At the optB88-vdW//rev-vdW-DF2 level, decomposition of adsorbed CHC to adsorbed CH and adsorbed atomic carbon on the Mo(111) surface (remark: not checked against measurements) shows an energy of reaction with all species adsorbed separately of 0.41 eV.
At the rev-vdW-DF2 level, the reaction SiH2Cl2* → SiHCl2* + H* on Si-terminated CoSi2(111) precovered with 6.3 CH2CHCH2 per nm² (1.12 nm² cell) (remark: not checked against measurements; the surface itself rearranges; an adsorbed state may be short-lived; the search may have missed a lower arrangement of the layer) shows an energy of reaction with all species adsorbed separately of 1.37 eV.